Ba2SrCl6 in P-62m by LDA => energy of formation -3.0 eV per atom